With DD-PBE0 on HSE06 geometries, we obtain for Mg on Al's site in α-Al2O3 (space group R-3c) (charge +1, spin 1, about C1 symmetry, nucleus: O with 4 Al at 1.88 to 2.04 Å, 7.21 Å from the atom with the most spin) an isotropic ¹⁷O hyperfine coupling a of -12.7 MHz, an axial ¹⁷O hyperfine coupling b (A∥ = a + 2b) of -13.9 MHz, a quadrupole coupling eQVzz/h of ¹⁷O of -1.06 MHz and a net spin on the atom (in its Voronoi cell) of 0.158 electrons.
With r2SCAN on HSE06 geometries, we obtain for Li on Ga's site next to Ti on Ga's site in β-Ga2O3 (space group C2/m) (charge +1, spin 1, on the Ga site with 4 O at a mean 1.84 Å and the Ga site with 6 O at a mean 2.00 Å, about C1 symmetry, nucleus: O with 2 Ga at 1.89 to 2.01 Å and 1 Li at 1.93 Å, with the most spin) (remark: in a test radical the isotropic part was over 25% off the all-electron value) an isotropic ¹⁷O hyperfine coupling a of -51.2 MHz and an axial ¹⁷O hyperfine coupling b (A∥ = a + 2b) of -57.7 MHz.
Calculations on a complex of an oxygen monovacancy and silicon on the hafnium site in HfO2 (space group No. 29) (charge -3, spin 1/2, on the O site with 3 Hf at a mean 2.10 Å, about C1 symmetry, nucleus: O with 1 Si at 1.79 Å and 2 Hf at 2.08 to 2.11 Å, 1.79 Å from the atom with the most spin) with PBEsol on HSE06 geometries (remark: the electron may be partly the host's own) yield an isotropic ¹⁷O hyperfine coupling a of -22.8 MHz, an axial ¹⁷O hyperfine coupling b (A∥ = a + 2b) of -3.21 MHz, a quadrupole coupling eQVzz/h of ¹⁷O of -3.00 MHz and a net spin on the atom (in its Voronoi cell) of 0.025 electrons.
With r2SCAN on HSE06 geometries, we obtain for a complex of lanthanum on the zirconium site and carbon on the oxygen site in monoclinic O2Zr (space group No. 14) (charge 0, spin 1/2, on the O site with 4 Zr at a mean 2.21 Å, about C1 symmetry, nucleus: O with 3 Zr at 2.03 to 2.16 Å, 4.55 Å from the atom with the most spin) (remark: in a test radical the isotropic part was over 25% off the all-electron value) an isotropic ¹⁷O hyperfine coupling a of -12.4 MHz and an axial ¹⁷O hyperfine coupling b (A∥ = a + 2b) of -2.58 MHz.